Computed values

PET-OMAD-S (machine-learned potential) run on V2Ir9Cu in P4/mmm, neutral vanadium on the copper site, 48-atom host supercell, chemical potentials taken from the elemental phases finished: defect formation energy = -2.34 eV
HSE run on MgCd2HgS4 in Pm, neutral H interstitial, 32-atom cell, from the pure elements (remark: doubtful: it includes the strain energy of another functional's geometry) finished: defect formation energy = 1.72 eV
HSE run on Ba4CaInAl5 in P-6m2, V_Ba⁰ (14-fold site), 44-atom host supercell, chemical potentials taken from the elemental phases (remark: doubtful: it includes the strain energy of another functional's geometry) finished: defect formation energy = 1.65 eV
GGA-PBEsol run on Hf6PtIn2 in P-62m, V_Hf⁰ (14-fold site), 27-atom host supercell, chemical potentials taken from the elemental phases finished: defect formation energy = 2.81 eV
MS1 run on Mg2HgZn3Te6 in P3m1, V_Te⁰ (site 3 of 6), 36-atom host supercell, chemical potentials taken from the elemental phases (remark: doubtful: it includes the strain energy of another functional's geometry) finished: defect formation energy = 1.36 eV
r2SCAN+rVV10 run on Li4NbFe3O12 in P2, Li_Fe⁰ (site 3 of 3), 40-atom host supercell, chemical potentials taken from the elemental phases (remark: not the ground state; doubtful: it includes the strain energy of another functional's geometry) finished: defect formation energy = 4.84 eV
PET-OMAD-S (machine-learned potential) run on RbLi2SbSe4 in I-42m, Kr_i⁰, 64-atom host supercell, chemical potentials taken from the elemental phases finished: defect formation energy = 1.37 eV
GGA-PBEsol run on MgAg3ZnGa in P21/m, neutral Zn-on-Ga antisite, 36-atom cell, from the pure elements finished: defect formation energy = 0.10 eV
HSE run on ScZr3Zn8 in P3m1, neutral Zr vacancy (next to 1 Sc, 12 Zn and 3 Zr), 36-atom cell, from the pure elements (remark: doubtful: it includes the strain energy of another functional's geometry) finished: defect formation energy = 1.61 eV
HSE run on Pb4SnSe4Te in Cm, neutral Pb vacancy (site 4 of 4), 30-atom cell, from the pure elements (remark: doubtful: it includes the strain energy of another functional's geometry) finished: defect formation energy = 1.89 eV
vdW-DF-cx run on Cd2HgS3 in P63mc, S_Hg⁰, 36-atom host supercell, chemical potentials taken from the elemental phases (remark: doubtful: it includes the strain energy of another functional's geometry) finished: defect formation energy = 2.02 eV
GGA-PBEsol run on Ba2GaAl in R3m, neutral Ga vacancy, 28-atom cell, from the pure elements finished: defect formation energy = 2.12 eV